Calculated properties

Compound	Symmetry	Theory	Magnetic moment [μB/atom]
Cu7Mn11O24	P1	r²SCAN+U	0.9
C2N2S2Zn	C2/m	r2SCAN	0.0